First-principles data

orthorhombic BaPbLu4O8 [Amm2, No. 38]; GGA-PBEsol (remark: doubtful: the cell and its end members may not have kept one structure); energy of mixing from BaLu2O4 and PbLu2O4 in the Cmcm structure 0.060 meV/atom